Computed values

crystal, case, functional, computed Eg [eV]
Nb4VC5, "thin (110)-oriented layer, thickness ≈ 9 Å, indexed as {321} in the underlying cubic cell, Mo substituted for the outermost Nb", HSE, 0.00